Computed values

At the r2SCAN-D4//ωB97X-D3(BJ) level, the gas-phase dissociative ionization e⁻ + Htriaz → (CH3)2CHNHNNC(CH3)2 + H⁺ + 2 e⁻ (parent molecule: 1,3-diisopropyltriazene) shows a reaction threshold energy from thermochemistry at 0 K of 16.63 eV.
At the ωB97M-V//ωB97X-D3(BJ) level, the gas-phase dissociative electron attachment e⁻ + ZnMe(OMe) → ZnMe + OCH3⁻ (remark: not checked against measurements) shows a reaction threshold energy from thermochemistry at 0 K of 2.21 eV.
According to B2GP-PLYP-D3(BJ)//ωB97X-D3(BJ), the gas-phase dissociative ionization e⁻ + GaCl(NMe3) → Ga(NMe3) + Cl⁺ + 2 e⁻ (remark: not checked against measurements) has a reaction threshold energy from thermochemistry at 0 K of 17.70 eV.
According to ωB97M-V//ωB97X-D3(BJ), Br⁻ formation from gaseous SiClBr by electron-induced ion-pair dissociation, leaving SiCl⁺ (remark: not checked against measurements) has a reaction threshold energy from thermochemistry at 0 K of 7.64 eV.
At the ωB97M-V//ωB97X-D3(BJ) level, the gas-phase electron-impact dissociative ionization GeF4(NH3) + e⁻ → F⁺ + GeF3(NH3) + 2e⁻ (remark: not checked against measurements) shows a reaction threshold energy from thermochemistry at 0 K of 22.72 eV.
According to r2SCAN-D4//ωB97X-D3(BJ), the gas-phase dissociative electron attachment e⁻ + GeHFCl → GeHCl⁻ + F (remark: not checked against measurements) has a reaction threshold energy from thermochemistry at 0 K of 2.59 eV.
At the B2GP-PLYP-D3(BJ)//ωB97X-D3(BJ) level, the gas-phase dissociative electron attachment e⁻ + BH2 → BH⁻ + H (remark: not checked against measurements) shows a reaction threshold energy from thermochemistry at 0 K of 3.46 eV.
According to B2GP-PLYP-D3(BJ)//ωB97X-D3(BJ), the gas-phase dissociative electron attachment e⁻ + HNMe2 → NHMe⁻ + CH3 (parent molecule: dimethylamine) (remark: not checked against measurements) has a reaction threshold energy from thermochemistry at 0 K of 2.98 eV.